Calculated properties

PBEsol ΔSCF on r²SCAN+rVV10 geometries gives a surface Zn atom (bonded to 4 O, and to O of the adsorbate; 1.1 Å below the adsorbate-free surface's top heavy atom; one of 2 alike) beside the adsorbed product of the step OH* + MeOH → OMe* + H2O on (0001)-oriented wurtzite-phase ZnO, surface-hydroxylated to 5.6 bridging OH groups/nm² (surface coverage 0.92 nm⁻²) (remark: the slab has an unscreened polarization field; the slab's own field lowers the top's lines by roughly 0.2 eV against the substrate's; the product may have lower forms) a XPS chemical shift of Zn 2p3/2 from the substrate component of 0.31 eV.